crystal, symmetry, case, method, remark, result
CuAsTe3, "P2_1, #4", "substitutional bismuth on the arsenic site, 1 in 8", SevenNet-l3i5 (machine-learned potential), doubtful, substitution energy -0.65 eV
TiMnCu4Ga2, P4/mmm, -, r²SCAN, -, lattice constant a 4.231 Å; lattice constant c 5.871 Å
HfTe5, "Cm, #8", "atomically thin sheet, 3 layers", r2SCAN+rVV10, doubtful, ionization potential 4.83 eV
CePd2Al3In5, "Cm, #8", -, MGGAC, -, density of states within about 0.4 eV of the Fermi level 0.325 states/eV per atom; spin polarisation near the Fermi level 25.59 %; largest spin moment on one atom 1.076 μB
WMo3S6Te2, P-6m2, -, HSE, -, calculated gap between filled and empty levels 0.056 eV
Sc2MnTiO6, R3, "V substituting for Ti, 1 in 4", GGA-PBEsol, -, net spin moment of the cell 21 μB; largest spin moment on one atom 4.009 μB
AlIn2GaTeSeS2, Pm, -, HSE, doubtful: it includes the strain energy of another functional's geometry, formation energy -0.54 eV/atom
La2NiAu2, C2/m, -, vdW-DF3-opt2, -, calculated band gap 0.00 eV
TiW6, "R-3m, #166", "neutral titanium vacancy, 28-atom cell", HISS, -, density of states within about 0.4 eV of the Fermi level 0.425 states/eV per atom
Hf4CN, "Cmmm, #65", "(010) face, 15.1 Å film", LDA, -, density of states within about 0.2 eV of the Fermi level 0.626 states/eV per atom
Bi4MoWO12, "C2, #5", -, LDA, doubtful, electron effective mass 1.26 m_e
LaGa2Ge2, P-3m1, "(11-20) surface, 8.8 Å film", HSE, -, calculated band gap 0.00 eV
BaPtBiO6, "P312, #149", "substitutional sulfur on the oxygen site, 1 in 18", r²SCAN, -, lattice constant a 5.481 Å; lattice constant c 5.803 Å; mean distance from the doped site to its 2 nearest neighbours 2.421 Å; change in volume per atom 2.106 %
Ta5W4Cu, P4/mmm, -, SG4, -, density of states within about 0.2 eV of the Fermi level 0.825 states/eV per atom
Y4SiPSe2, "P2/m, #10", -, r²SCAN, -, density of states within about 0.4 eV of the Fermi level 0.238 states/eV per atom; shear modulus (Hill average) 53.75 GPa; Young's modulus (Hill average) 131.3 GPa; Poisson's ratio (Hill average) 0.222; longitudinal speed of sound in a polycrystal 5.526 km/s; transverse speed of sound in a polycrystal 3.305 km/s
Hg3Zn2SeTe4, "Imm2, #44", "(010) face, 8.9 Å film", HISS, -, ionization potential 5.63 eV
Zn2Ti3O8, "C2/m, #12", "substitutional antimony on the zinc site, 1 in 4", GW (G0W0@r2SCAN), doubtful, calculated widest gap near the Fermi level 1.692 eV
PtZnIn, F-43m, "(110) surface, 8.7 Å film", PET-OMAD-S (machine-learned potential), -, surface energy 0.94 J/m2
Sr3SSe2, Immm, -, rSCAN, -, calculated smallest direct gap 3.095 eV
Pt5Al, "P4/mmm, #123", -, PET-OMat-S (machine-learned potential), -, shear modulus (Hill average) 65.36 GPa; Young's modulus (Hill average) 178.5 GPa; elastic constant C11 333.1 GPa; elastic constant C12 135.5 GPa; elastic constant C13 193.6 GPa; elastic constant C33 274.4 GPa
LaInO, "P4/nmm, #129", -, MACE-MPA-0 (machine-learned potential), -, volume 23.8 Å³/atom
TaGeTe4, "Cmc2_1, #36", "atomically thin sheet, 2 layers", LDA, -, calculated band gap 0.00 eV
ScZn3GaO6, "R3m, #160", "neutral zinc vacancy (site 3 of 3), 33-atom cell, from the pure elements", LDA, doubtful: it includes the strain energy of another functional's geometry, formation energy 6.46 eV
GeTeSe, "P2_1/c, #14", -, rev-vdW-DF2, doubtful: the gap is so narrow that the bands may be inverted, electron effective mass 0.65 m_e
CrPd14Ga, "P4/mmm, #123", "neutral interstitial boron, 32-atom cell, from the pure elements", PET-OMat-S (machine-learned potential), -, formation energy -1.07 eV
Fe6PtNi5, Cmmm, "neutral Fe vacancy (next to 4 Fe, 7 Ni and 1 Pt), 36-atom cell, from the pure elements", optPBE-vdW, doubtful: it includes the strain energy of another functional's geometry, formation energy 1.64 eV
Mg2Ni3P, "P6_3/mmc, #194", "(10-10) face, 8.5 Å film", GGA-PBEsol, -, density of states within about 0.2 eV of the Fermi level 0.617 states/eV per atom
MnFePt2Ni4, "Pmm2, #25", "neutral manganese vacancy, 32-atom cell, from the pure elements", GGA-PBEsol, -, formation energy 1.83 eV
Ta6SbAs8P3, Cm, middle pair, HSE, doubtful: it includes the strain energy of another functional's geometry, interaction energy of the pair (negative for attraction) -0.127 eV
ScTiN, "Pnma, #62", -, r2SCAN+D3(BJ), -, density of states within about 0.4 eV of the Fermi level 0.723 states/eV per atom
ZrSn2Se6, "P-3m1, #164", "neutral selenium self-interstitial, 36-atom cell, from the pure elements", rev-vdW-DF2, doubtful: it includes the strain energy of another functional's geometry, formation energy 1.49 eV
Pd4Bi3, I4/mmm, "(101) surface, 7.0 Å film", GGA-PBEsol, -, surface energy 0.96 J/m2